Formula & Space group & Functional & Lowest zone-centre optic mode frequency (negative when imaginary) [cm-1] \\
\hline
MnCdMgO3 & No. 156 & MACE-MPA-0 (machine-learned potential) & 33.12 \\